DFT results

r2SCAN predicts that CGe13Si2 in P3m1, no. 156 ((0001) biaxial strain, ε = -1%) has a lattice constant a of 3.861 angstrom, a cell length c of 25.72 angstrom, a crystal density of 5.063 g/cm3, an average nearest-neighbor distance ⟨dNN⟩ of 2.339 angstrom, a min. C–1NN distance of 2.011 angstrom and a longest C–neighbour distance in the first coordination sphere of 2.011 angstrom.

r2SCAN predicts that GaTa4GeC2 in P-6m2, no. 187 (in the unit cell of V4GaGeC2) has a theoretical electronic band gap of 0.00 eV.

r2SCAN predicts that GeBr4 in C2/c (at 8 GPa) has a theoretical electronic band gap of 2.87 eV.

MACE-MPA-0 (machine-learned potential) gives the lanthanum osmium germanide LaOs2Ge2 in I4/mmm, no. 139 a c44 of 64.41 GPa, a Poisson's ratio (Hill) of 0.271, a longitudinal wave speed cL in a polycrystal of 4.237 km/s, a transverse wave speed cT in a polycrystalline solid of 2.374 km/s and a Debye temperature from elastic constants of 292.9 K.

r2SCAN predicts that Ru9Al in P-6m2 (-1% biaxial strain in the (11-20) plane) has an atomic volume of 13.4 Å³/atom.

PET-OMAD-S (machine-learned potential) gives intermetallic Pt2RhAl3 in P4/mmm, no. 123 a bulk elastic modulus of 189 GPa.

rev-vdW-DF2 predicts that PtSCl2 in P-1, no. 2 ((100) biaxial strain, ε = +2.4%) has an atomic volume of 23.0 Å³/atom.

LDA predicts that Hf2IrPtCu2Al2 in P-4m2 (remark: doubtful: it includes the strain energy of another functional's geometry) has a heat of formation of -0.72 eV per atom.

HSE06 gives NaCdF3 in R3c (+2% uniaxial strain along [11-20], other dimensions held) a theoretical electronic band gap of 5.47 eV.

r2SCAN gives CaTlO6I in P312 a heat of formation of -1.27 eV per atom.

Experiment gives SiO2 (quartz, P3121) a band gap of 9.0 eV (approximate). HSE06 gives SiO2 in Pnma, no. 62 a theoretical electronic band gap of 8.07 eV.

r2SCAN gives the manganese chromium fluoride MnCrF6 in R-3, no. 148 an atomic volume of 11.9 Å³/atom.

PBEsol gives AlGa3N2As2 in Pm, no. 6 ((001) biaxial strain, ε = +1%) a theoretical electronic band gap of 0.00 eV.

PBEsol predicts that AgAlS2 in Pna21 (+3% uniaxial strain along [001], other dimensions held) has an electron band mass of 0.20 mₑ.

PET-OMat-S (machine-learned potential) gives intermetallic AuPd5Sn6 in P-3m1, no. 164 a heat of formation of -0.45 eV per atom.

TM predicts that the lutetium selenide LuSe5 in Cmcm, no. 63 ((010) biaxial strain, ε = +3%) has an electronic DOS in a window of about ±0.4 eV centered on the Fermi energy of 0.568 states/eV per atom.

rev-vdW-DF2+SOC predicts that intermetallic MgZrRhIn in F-43m, no. 216 has an electron band mass of 0.72 mₑ.

rev-vdW-DF2 gives B3N2P in Fmm2, no. 42 an onset energy of strong light absorption (abs. coeff. 10/μm) of 2.239 eV, a reflectance at 589 nm of 32.56 %, a n at 589 nm of 3.655, an optical extinction coefficient at a wavelength of 589 nm of 0.091, a n at 193 nm of 1.723 and an optical extinction coefficient at a wavelength of 193 nm of 0.746.

MACE-MPA-0 (machine-learned potential) gives UHg2 in P6/mmm (+1.2% biaxial strain in the (0001) plane) a lowest optical-branch frequency at the BZ center (negative for an imaginary mode) of 46.79 1/cm.

r2SCAN+D3(BJ)-ATM gives Pt2TiS2Se4 in P3m1, no. 156 (under 1 GPa pressure) an electronic DOS in a window of about ±0.2 eV centered on the Fermi energy of 0.223 states/eV per atom.

PBEsol gives the hafnium zirconium platinum antimonide Hf3Zr3PtSb2 in P-62m, no. 189 ((11-20) biaxial strain, ε = +0.5%) an atomic volume of 21.1 Å³/atom.

HISS gives a freestanding sheet of USbAsO6 (+3% in-plane biaxial strain) a theoretical smallest valence-to-conduction band gap at the same k-point of 4.588 eV.

PBEsol+DMFT predicts that intermetallic Co5Ir in P4/mmm, no. 123 ((001) biaxial strain, ε = -1%) has a largest lasting magnetic moment of any d shell in the paramagnetic regime of 0.803 Bohr magnetons, a largest instantaneous d-shell magnetic moment of 1.625 Bohr magnetons and a quasiparticle mass enhancement 1/Z of 2.067.

HSE06 predicts that Sr2MgTe3 in P-3m1 has a heat of formation of -1.58 eV per atom.

PBEsol gives the cesium indium vanadium chloride CsInVCl6 in P312, no. 149 (up-up-down-down antiferromagnetic order) a maximum local spin moment of 2.458 Bohr magnetons and a total energy difference ΔE relative to the FM-initialised state of 0.001 meV per V atom.

WC gives intermetallic TiTaNiGa5 in P4/mmm, no. 123 a magnetic moment of 0.10 Bohr magnetons per atom.

MACE-MPA-0 (machine-learned potential) gives intermetallic MnIrZn4 in Immm, no. 71 (remark: not the ground state) a lowest optical-branch frequency at the BZ center (negative for an imaginary mode) of 61.71 1/cm.

PBEsol predicts that Pb2MgS2Se in I4mm, no. 107 has an atomic volume of 24.5 Å³/atom.

PBEsol gives the yttrium iridium indium germanide Y2Ir4InGe3 in P-4m2, no. 115 an atomic volume of 18.2 Å³/atom.

TM predicts that intermetallic BaMgAu in P-62m, no. 189 (uniaxially strained by +3% along [11-20]) (remark: doubtful: the cells may differ in a second way, such as a distortion that only some of them made, so their differences needn't come from the stated change) has an electronic DOS in a window of about ±0.2 eV centered on the Fermi energy of 0.753 states/eV per atom.

HSE06 predicts that BaMgAuSi2 in I-4m2 has a theoretical electronic band gap of 0.00 eV.

r2SCAN predicts that MoFeCo4Al2 in R-3m (remark: doubtful: two programs disagree under PBEsol) has a spin polarization near EF of 98.88 %.